Calculated properties

Compound; Symmetry; Method; Energy of mixing from InP and InBi in the F-43m structure [meV/atom]
In2BiP; P-4m2; BLYP; 76.55